DFT results

At the PBEsol level, Se<sub>Te</sub> (4-fold site) in rhombohedral Ir<sub>3</sub>Te<sub>8</sub> (1 in 32) shows a DOS within ~0.4 eV of E<sub>F</sub> of 0.326 states/eV per atom.
According to LDA, H<sub>i</sub> (q = 0) in Pd<sub>7</sub>Si<sub>2</sub>Y (space group I4/mmm) (30-atom cell) has a DOS within ~0.4 eV of E<sub>F</sub> of 0.283 states/eV per atom.
According to HSE12s, Co<sub>6</sub>Hf<sub>2</sub>Si<sub>6</sub>Zr (space group Fmmm) has a DOS within ~0.4 eV of E<sub>F</sub> of 0.280 states/eV per atom.
At the r²SCAN level, v<sub>P</sub> (q = 0) in EuFe<sub>2</sub>P<sub>2</sub> (space group I4/mmm) (25-atom cell) (remark: doubtful) shows a DOS within ~0.4 eV of E<sub>F</sub> of 1.175 states/eV per atom, a spin polarization P close to the Fermi level of 56.23 %, a M<sub>tot</sub> per cell of 38.35 Bohr magnetons and a largest local spin magnetic moment μ<sub>spin</sub> of 6.404 Bohr magnetons.
According to r²SCAN, Al<sub>4</sub>GeRh (space group I4<sub>1</sub>/amd) has a DOS within ~0.4 eV of E<sub>F</sub> of 0.256 states/eV per atom.
According to PBEsol, Ni<sub>Ga</sub> in NaCl-type GaTe (1 in 16) has a DOS within ~0.4 eV of E<sub>F</sub> of 0.399 states/eV per atom.
According to mBEEF, a neutral Al vacancy (10-fold site) in SrPd4Al8 (space group C2/m) (26-atom cell) has a DOS within ~0.4 eV of E<sub>F</sub> of 0.341 states/eV per atom.
According to r²SCAN, inverse perovskite InLa<sub>3</sub>N has a DOS within ~0.4 eV of E<sub>F</sub> of 0.481 states/eV per atom.